First-principles data

- beryllium aluminum oxide (BeAl2O4) [Fd-3m, no. 227]: DD-r²SCANH offset of the lowest direct gap above the band gap computed with DD-r²SCANH 0.00 eV
- tetragonal SrHfO3 [I4/mcm, no. 140]: DD-r²SCANH with spin-orbit coupling offset of the lowest direct gap above the band gap computed with DD-r²SCANH 0.00 eV